Simulation summary

Within a dielectric-dependent hybrid + spin-orbit coupling, the LaGa0.75Sc0.25O3–YScO3 heterointerface grown on K0.5Ag0.5TaO3(001) is found to have a barrier height for holes going from the first layer to the second layer of -0.0292 eV, a calculated bandgap of the first layer of 6.40 eV and a calculated bandgap of the second layer of 6.66 eV.

Within HSE06 + spin-orbit coupling, the AlGaN (Al content 18.75%)–AlGaN (Al content 6.25%) heterointerface grown on GaN(0001) (remark: this method failed a lab check: barrier for holes) is found to have a barrier height for holes going from the first layer to the second layer of -0.0945 eV.